DFT results

crystal; system; theory; remark; ΔE_mix vs. isostructural 2D MoSeTe and 2D MoSTe [meV per atom]
Mo2SeSTe2; two-dimensional crystal; Stillinger-Weber (force field); doubtful: the cell and its end members may not have kept one structure; 0.628
Mo4SeS3Te4; two-dimensional crystal; HSE06; doubtful: it includes the strain energy of another functional's geometry; -1.629